Simulation summary

Q: What does DFT (r2SCAN) give for ZnTi3N2 (space group P63/mmc)?
A: The V/N is 11.9 Å³ per atom.

Q: What does DFT (r2SCAN) give for cubic scandium dodecaboride (remark: with most of the surface rearranged)?
A: The elongation of the Wulff shape is 1, the equilibrium crystal shape (ECS) flatness is 1, the Wulff-averaged surface energy is 2.64 J/m2, the formation energy of a 5-nanometer particle is -0.067 eV atom⁻¹ and the particle sphericity from the Wulff construction is 0.97.

Q: What does r2SCAN+rVV10 give for monoclinic hexaindium heptasulfide (space group P2_1/m)?
A: The elastic shear modulus is 24 GPa and the Young modulus is 62 GPa.

Task: estimate the hybrid DFT (HSE06) result for tetragonal Ge3Si (space group P-4m2).
Answer: calculated VBM–CBM gap 0.89 eV

Q: What does DFT (r2SCAN) give for hexagonal Sc2SnN (space group P6_3/mmc)?
A: The total magnetic moment per atom is 0.00 Bohr magnetons per atom.

Q: What does DFT (r2SCAN) give for a trigonal Mg5NbRh6(11-21) slab (space group P-3m1)?
A: The surface formation energy is 1.95 J/m2.

Q: What does DFT (r2SCAN) give for monoclinic Ag8Cd15PdAl8O32 (space group C2)?
A: The crystallographic density Dx is 6.17 g/cm3, the energy relative to competing phases is 121 meV atom⁻¹ and the energy of cohesion is 4.12 eV atom⁻¹.

Task: estimate the DFT (r2SCAN) result for a cubic Nb3Zn3N(100) slab (space group Fd-3m).
Answer: vacuum work function 3.37 eV

Q: What does r2SCAN+rVV10 give for monoclinic Nb2Se2S (space group P2_1/m)?
A: The calculated VBM–CBM gap is 0.00 eV.

Task: estimate the r2SCAN+rVV10 result for monoclinic Ba2Y3S6 (space group C2/m).
Answer: crystallographic density Dx 4.04 g/cm3, energy relative to competing phases 39 meV atom⁻¹, energy of cohesion 5.68 eV atom⁻¹ and DOS(EF) 0.25 per eV per atom

Q: What does DFT (r2SCAN) give for a rhombohedral InMo6S8(01-12) slab (space group R-3)?
A: The surface formation energy is 0.51 J/m2.

Q: What does G0W0 with spin-orbit coupling give for tetragonal NbBO4 (space group I-4)?
A: The calculated VBM–CBM gap is 7.41 eV.

Q: What does an optimally tuned hybrid (PBE-based, with a spin-orbit correction) give for trigonal Ba3SrSn2O6 (space group P-3m1)?
A: The min. direct gap minus Eg (optimally tuned hybrid DFT) is 0.36 eV.

Q: What does DFT (r2SCAN) give for tetragonal Zr4CoPd (space group I422)?
A: The elastic shear modulus is 17 GPa and the Young modulus is 50 GPa.

When Sr2PdO3 (Immm) is measured, the density is 6.06 g/cm³ (X-ray density, X-ray powder diffraction).
Q: What does DFT (r2SCAN) give for orthorhombic Sr2PdO3 (space group Immm)?
A: The crystallographic density Dx is 6.05 g/cm3, the energy relative to competing phases is -39 meV atom⁻¹ and the energy of cohesion is 4.98 eV atom⁻¹.

Q: What does DFT (r2SCAN) give for orthorhombic CdGaON (space group Pca2_1)?
A: The incompressibility is 149 GPa.

Q: What does r2SCAN+U+rVV10 give for orthorhombic CuC4H4O4·H2O (space group Pmn2_1)?
A: The crystallographic density Dx is 2.35 g/cm3 and the energy relative to competing phases is 109 meV atom⁻¹.

Q: What does RPBE give for the (111) surface of fluorite-type CoSi2 (space group Fm-3m)?
A: The non-dissociative NH3 adsorption energy with the RPBE functional is -0.35 eV.

Task: estimate the DFT (r2SCAN) result for tetragonal TiSn2O6 (space group P4_2/mnm).
Answer: ΔE_rxn for sulfiding with H2S -0.15 eV per H₂S

Q: What does hybrid DFT (HSE06) give for tetragonal potassium azide?
A: The calculated direct gap Eg^dir is 5.57 eV.

Q: What does DFT (r2SCAN) give for monoclinic Li3Ta12O31 (space group Pm)?
A: The crystallographic density Dx is 7.60 g/cm3, the energy relative to competing phases is 61 meV atom⁻¹, the energy of cohesion is 7.07 eV atom⁻¹ and the DOS(EF) is 0.01 per eV per atom.

Q: What does DFT (r2SCAN) give for stannite-type CuZn2InS4?
A: The incompressibility is 76 GPa.

Task: estimate the a hydrogen-like model (on r2SCAN+rVV10's band mass) result for Se at the P position in rhombohedral CdInPS (space group R3m) (remark: a hydrogen-like estimate).
Answer: HSE06 ionization energy of the deepest defect level, measured from the nearer band edge 0.01 eV and ionisation energy of the Se donor (E_CBM − ED) from HSE06 0.01 eV

Task: estimate the DFT (r2SCAN) result for orthorhombic Ba3Pb2(BO3)3Br (space group C222_1).
Answer: calculated direct gap Eg^dir 3.74 eV

Q: What does r2SCAN, with the LDA for the positron give for orthorhombic Sc6Co5 (space group Immm)?
A: The perfect-crystal positron annihilation lifetime is 172 ps.

Measurements on BaCa(CO3)2 (P21/m) find a density of 3.66 g/cm³ (barytocalcite).
Task: estimate the DFT (r2SCAN) result for barytocalcite barium calcium carbonate.
Answer: crystallographic density Dx 3.70 g/cm3, energy relative to competing phases -3 meV atom⁻¹ and energy of cohesion 6.08 eV atom⁻¹

As measured, Sb2O3 (Fd-3m) has a formation enthalpy of -344.3 kcal/mol for Sb4O6 (senarmontite, 298 K).
Q: What does DFT (r2SCAN) give for α-diantimony trioxide?
A: The E_f is -1.41 eV atom⁻¹.

Task: estimate the r2SCAN with spin-orbit coupling result for vacancy-ordered double perovskite caesium hafnium iodide.
Answer: relative weight of the Rashba component in the r2SCAN conduction-band-edge spin texture 0.00 % and r2SCAN VBM valley splitting 0.000 meV

Task: estimate the DFT (r2SCAN) result for a hexagonal Sr3MnN3(10-11) slab (space group P6_3/m).
Answer: surface formation energy 0.81 J/m2

Task: estimate the DFT (r2SCAN) result for the (100) surface of KAlTi3O8 (space group Cm).
Answer: surface formation energy 0.63 J/m2

Q: What does r2SCAN+rVV10 give for Ca4RhSn (space group C2/c)?
A: The calculated VBM–CBM gap is 0.00 eV.

Task: estimate the hybrid DFT (HSE06) result for Cs3KEu4Mo8O32 (space group P1) (remark: the magnetic order is undecided).
Answer: total magnetic moment per atom 0.25 Bohr magnetons per atom